Computed values

According to LAK on r²SCAN geometries, an O atom (neighbours Ga at 1.89 Å (which has 3 O), In at 2.15 Å (6 O), Zn at 2.16 Å (5 O), In at 2.30 Å (6 O); 3.28 Å from the defect) at an O vacancy (charge +1; the missing O was bonded to 1 Ga and 2 Zn; nearest metals Ga at 1.8 Å, Zn at 2.1 Å, Zn at 2.1 Å, Zn at 3.2 Å and Zn at 3.5 Å) in InGaZnO4 quenched into the amorphous state at 3 K ps⁻¹ (remark: not checked against measurements; a learned potential made the glass; this form is never the stable one in HSE06) has an oxygen-17 isotropic hyperfine coupling (HFC) of -35.5 MHz, a smallest-magnitude ¹⁷O A-tensor principal component of -26.3 MHz, an intermediate-magnitude principal value of the ¹⁷O hyperfine tensor of -26.4 MHz and a largest-magnitude principal component of the oxygen-17 hyperfine interaction of -53.8 MHz.